hybrid DFT (HSE06) predicts that MgHf₂In₃ intermetallic (space group No. 65) has a DOS near EF (about ±0.2 eV) of 0.294 states/eV per atom. vdW-DF3-opt2 predicts that Ta₅Rh₄Pd intermetallic (space group No. 123) has a DOS near EF (about ±0.2 eV) of 0.754 states/eV per atom. MS-PBEl predicts that the (101) surface of Hf4IrAs (space group P4/mcc) (6.3 Å film) has a DOS near EF (about ±0.2 eV) of 0.905 states/eV per atom. WC gives a (001)-oriented slab of MgLa₃Al intermetallic (thickness ≈ 11 Å, indexed as {110} in the underlying tetragonal cell) a DOS near EF (about ±0.2 eV) of 1.008 states/eV per atom. DFT (r2SCAN) gives ε-SnCu₃ (space group No. 59) a DOS near EF (about ±0.2 eV) of 0.257 states/eV per atom. HISS gives Au₄Cu₂Zn₃ intermetallic (space group No. 12) a DOS near EF (about ±0.2 eV) of 0.221 states/eV per atom. DFT (r2SCAN) predicts that a (010)-oriented surface of ordered Zr₀.₅Ti₀.₅MoC₂ (space group No. 12) (slab thickness = 4.6 Å) has a DOS near EF (about ±0.2 eV) of 0.394 states/eV per atom. DFT (PBEsol) gives a (112̄0)-oriented surface of ordered Hf₂CSi₀.₅Ge₀.₅ (space group No. 187) (slab thickness = 6.5 Å) (remark: doubtful: the cell's symmetry or starting geometry may have kept it from a lower structure) a DOS near EF (about ±0.2 eV) of 0.597 states/eV per atom. r2SCAN+D3(BJ) predicts that the (100) surface of ScAl2Si (space group I-4m2) (3.9 Å film) has a DOS near EF (about ±0.2 eV) of 0.667 states/eV per atom. DFT (LDA) gives the (100) surface of Sc2NiIn2Sn4 (space group Cmmm) (4.2 Å film) a DOS near EF (about ±0.2 eV) of 0.654 states/eV per atom. optB88-vdW gives a (110)-oriented surface of MgNb₂Ir₃ intermetallic (space group No. 123) (slab thickness = 4.1 Å) (remark: doubtful) a DOS near EF (about ±0.2 eV) of 0.715 states/eV per atom. WC predicts that the (100) surface of V2PtNi8 (space group C2/m) (12.4 Å film) has a DOS near EF (about ±0.2 eV) of 1.148 states/eV per atom.